Simulation summary

aqueous cleavage of the Si-N bond of SiF2-NH in the ring SiF2NH(SiH2NH)2 (a cluster model of silicon nitride) by HF with H3O⁺, 3 extra explicit H2O, [preassociated etchant] = 1 M, associative mechanism by LC-ωPBE-D3(BJ)/SMD//B3LYP-D4 (remark: this method missed its lab check; in ωB97M-V/SMD it lies below a neighboring minimum, so is no barrier from that side) → Gibbs free energy of the first transition state (Si-F bond formation and H transfer) relative to the separated reactants at 25 °C 27.0 kJ/mol
ring opening of SiF2O(SiH2O), a cluster model of strained SiO2, by HF2⁻ in aqueous solution at the Si–O bond of SiF2-O, 1 M etchant, 3 more waters treated explicitly, associative channel by LC-ωPBE-D3(BJ)/SMD//B3LYP-D4 (remark: this method missed its lab check; no saddle was found, so a constrained structure stands in for it) → Gibbs free energy change at 25 °C from the separated reactants to transition state 1 (Si-O bond-forming step) 32.7 kJ/mol